Calculated properties

Task: estimate the Meep, on r2SCAN+rVV10 with the gap of HSE06 result for GeNbSbO6 (P3).
Answer: wire grid polarizer contrast ratio at 193 nm 37.0 dB and WGP transmittance at 193 nm 26 %

Q: What does r2SCAN+rVV10 give for Cd3SeS2 (P-3m1)?
A: The calculated smallest direct band-gap energy E_g,dir is 0.44 eV.

Q: What does r²SCAN give for InMoN2 (P3m1)?
A: The atomic volume is 13 A^3/atom.

Q: What does r²SCAN give for Ta2BN (Cmcm)?
A: The net magnetization is 0.0 μB/atom.

Task: estimate the r2SCAN+rVV10 result for the (211) surface of SbTe (Fm-3m).
Answer: surface energy γ 0.2 J/m2

Task: estimate the Slack's formula on r2SCAN+U's elastic constants result for CaCo5O10 (C2/c).
Answer: lattice thermal conductivity estimated with the Slack equation at 300 K 2.4 W/(m·K)

Q: What does r²SCAN give for Y2TeO6 (11-21) (P321)?
A: The surface energy γ is 1.2 J/m2.

Task: estimate the DD-r2SCANH with spin-orbit coupling result for CsAsO3 (Cmce).
Answer: DD-r²SCANH direct–fundamental gap difference E_g,dir − E_g 0.00 eV

Task: estimate the r²SCAN result for BeSc2Se4 (Pnma).
Answer: heat of formation -1.6 eV atom⁻¹

Q: What does r²SCAN give for LiLaMg2 (P4/nmm)?
A: The calculated band-gap energy is 0.0 eV.

Q: What does r²SCAN give for La4LuSc2AlO12 (P-1)?
A: The calculated band-gap energy is 4.4 eV.

Task: estimate the PBEsol result for Si3BC3N (R3m).
Answer: atomic volume 9 A^3/atom